Calculated properties

## TaRuSi in No. 62
GAM results
formation enthalpy: -1.00 eV per atom

## PBr5 in P4/nmm
rev-vdW-DF2 results
formation enthalpy: -0.41 eV per atom
experimental value: PBr5 (Pbcm): formation enthalpy -64.5 kcal/mol (298 K)

## Mn5B2 in No. 15
SevenNet-l3i5 (machine-learned potential) results
formation enthalpy: -0.30 eV per atom

## ScRh2NiB in P4/mmm
mBEEF results
remark: doubtful: it includes the strain energy of another functional's geometry
formation enthalpy: -0.76 eV per atom

## CrPt5P in P4/mmm, spins ferromagnetic
PBEsol results
formation enthalpy: -0.34 eV per atom

## MgHf2Pt4Zn in R-3m
PBEsol results
formation enthalpy: -0.90 eV per atom

## Au2Pb3 in No. 194
PET-OMat-S (machine-learned potential) results
formation enthalpy: -0.09 eV per atom

## Mg2AgAu3Zn10 in No. 8
r2SCAN results
formation enthalpy: -0.16 eV per atom

## Sr2BiSbO6 in R-3
PBEsol results
formation enthalpy: -2.15 eV per atom

## NbAg5 in No. 123
MACE-MPA-0 (machine-learned potential) results
formation enthalpy: 0.09 eV per atom

## Ru2CuAl in P4/mmm
LDA results
formation enthalpy: -0.13 eV per atom

## Pb2SnHg2Te5 in No. 160
N12 results
remark: doubtful: it includes the strain energy of another functional's geometry
formation enthalpy: -0.17 eV per atom

## Fe4CoMn3B4 in No. 38
PET-OMat-S (machine-learned potential) results
formation enthalpy: -0.32 eV per atom

## Ta4NbC5 in I4/m
HSE06 results
formation enthalpy: -0.74 eV per atom

## Ni2Ir4GaAl in No. 123
r2SCAN+rVV10 results
remark: doubtful
formation enthalpy: -0.32 eV per atom

## PuSi in No. 216
GAM results
remark: not the ground state
formation enthalpy: 0.93 eV per atom

## Ni5AgIn9 in P31m
PET-OMat-S (machine-learned potential) results
formation enthalpy: -0.12 eV per atom

## Lu2Hf2O7 in C2/m
LDA results
remark: doubtful: it includes the strain energy of another functional's geometry
formation enthalpy: -3.73 eV per atom

## CdIn2GeAs4 in No. 121
SCAN results
remark: doubtful: it includes the strain energy of another functional's geometry
formation enthalpy: -0.22 eV per atom

## RbMnSe2 in No. 15
SevenNet-0 (machine-learned potential) results
formation enthalpy: -0.78 eV per atom

## V2Re2C3 in No. 12
AM05 results
remark: doubtful: it includes the strain energy of another functional's geometry
formation enthalpy: -0.14 eV per atom

## ZrWN2 in No. 174
PBEsol results
formation enthalpy: -1.20 eV per atom

## Y2Sb2Te3 in No. 166
optB88-vdW results
remark: doubtful: it includes the strain energy of another functional's geometry
formation enthalpy: -0.27 eV per atom

## Ag4NiIn3 in No. 10
WC results
remark: doubtful: it includes the strain energy of another functional's geometry
formation enthalpy: 0.03 eV per atom

## NiPt2Cu4 in No. 160
r2SCAN results
remark: doubtful: it includes the strain energy of another functional's geometry
formation enthalpy: 0.00 eV per atom

## ZnS2O7 in No. 2
AM05 results
remark: doubtful: it includes the strain energy of another functional's geometry
formation enthalpy: -1.24 eV per atom

## NbNiSi in Imma
PBEsol results
formation enthalpy: -0.73 eV per atom

## Hf5Se4 in No. 87
TM results
formation enthalpy: -1.04 eV per atom

## In2B2N3As in Imm2
r2SCAN+rVV10 results
formation enthalpy: 0.01 eV per atom

## AuInSn4 in No. 119
r2SCAN results
formation enthalpy: 0.08 eV per atom

## LaCrSe3 in R-3
PBEsol results
formation enthalpy: -1.17 eV per atom

## Hf3ScSb2 in No. 115
HSE06 results
remark: doubtful: it includes the strain energy of another functional's geometry
formation enthalpy: -0.51 eV per atom